First-principles data

r2SCAN on HSE06 geometries run on GaN, pair made of a germanium atom occupying a gallium lattice site and a lithium atom occupying a gallium lattice site, charge 0, spin 1/2, about Cs symmetry, nucleus: N with 4 Ga at 1.94 to 1.96 Å, 2.99 Å from the atom with the most spin, mean of 2 alike finished: e²Qq/h (¹⁴N) = 0.24 MHz, local spin population from Voronoi analysis = 0.049 electrons